First-principles data

Crystal, Symmetry, Case, Method, Remark, Result
MoNbCr2N4, #156, "(11-20)-oriented surface, 7.0 Å thin film", DFT (PBEsol), -, average DOS within approximately ±0.2 eV of the Fermi level 0.717 states/eV per atom
NbScC2, #194, -, BLYP, -, average DOS within approximately ±0.2 eV of the Fermi level 0.184 states/eV per atom
Sn3Y5, #140, "(101)-oriented surface, 8.1 Å thin film", DFT-LDA, -, average DOS within approximately ±0.2 eV of the Fermi level 1.196 states/eV per atom
CoBaSi2, -, "(100) surface slab, roughly 10 angstroms thick, using the ordered phase's crystallographic axes, outermost barium atoms replaced by lanthanum", r2SCAN meta-GGA, -, average DOS within approximately ±0.2 eV of the Fermi level 0.774 states/eV per atom
Co4Pt5Ni, P4/mmm, "(110) surface, 3.8 Å film", HSE06 hybrid DFT, "doubtful: the cells may be in different spin or electronic states, so their differences needn't come from the stated change", average DOS within approximately ±0.2 eV of the Fermi level 0.269 states/eV per atom; spin polarization near E_F -27.39 %; maximum spin magnetic moment on a single atom 2.596 μB
Zn2LaSrSi2, #164, "(11-20)-oriented surface, 6.3 Å thin film", HSE06 hybrid DFT, -, average DOS within approximately ±0.2 eV of the Fermi level 0.307 states/eV per atom
Pd3Co5, #160, "(11-20)-oriented surface, 6.5 Å thin film", r2SCAN+rVV10, -, average DOS within approximately ±0.2 eV of the Fermi level 0.783 states/eV per atom; spin polarization near E_F -60.52 %; maximum spin magnetic moment on a single atom 2.236 μB
W5Ta3, #123, "(110)-oriented surface, 6.8 Å thin film", HSE06 hybrid DFT, -, average DOS within approximately ±0.2 eV of the Fermi level 0.727 states/eV per atom
L12 ZrPt3, Pm-3m, "(111) surface, 9.2 Å film", optB86b-vdW, doubtful, average DOS within approximately ±0.2 eV of the Fermi level 0.511 states/eV per atom
MoRu2, -, "(0001) film, about 13 Å thick, with Fe for the outermost Ru", DFT (PBEsol), -, average DOS within approximately ±0.2 eV of the Fermi level 1.416 states/eV per atom; spin polarization near E_F -47.80 %; maximum spin magnetic moment on a single atom 2.567 μB
MoVP2, #164, -, r2SCAN meta-GGA, -, average DOS within approximately ±0.2 eV of the Fermi level 0.427 states/eV per atom; average Fermi velocity 3.970 10⁵ m/s
YAlSi2, P-3m1, "(10-11) surface, 16.9 Å film", vdW-DF2, -, average DOS within approximately ±0.2 eV of the Fermi level 0.333 states/eV per atom
Zn2AuBaSi, #107, "(100)-oriented surface, 8.8 Å thin film", DFT (PBEsol), -, average DOS within approximately ±0.2 eV of the Fermi level 0.459 states/eV per atom
MgZrNi2, Amm2, "(010) surface, 5.0 Å film", r2SCAN+rVV10, -, average DOS within approximately ±0.2 eV of the Fermi level 0.843 states/eV per atom
Al3CuY3Ge2, #189, "(10-10)-oriented surface, 12.0 Å thin film", r2SCAN meta-GGA, -, average DOS within approximately ±0.2 eV of the Fermi level 0.417 states/eV per atom
Pd5Cu2Sb, I4/mmm, "(100) surface, 8.1 Å film", r2SCAN+SOC, -, average DOS within approximately ±0.2 eV of the Fermi level 0.461 states/eV per atom